At the r²SCAN level, In2AlBN4 (Amm2) shows an energy at which optical absorption first reaches 10 per micrometre of 2.604 eV, a reflectance R at λ = 589 nm of 21.70 %, a refractive index n (λ = 589 nm) of 2.716, an extinction coefficient κ (λ = 589 nm) of 0.257, a refractive index n (λ = 193 nm) of 2.256 and an extinction coefficient κ (λ = 193 nm) of 1.205.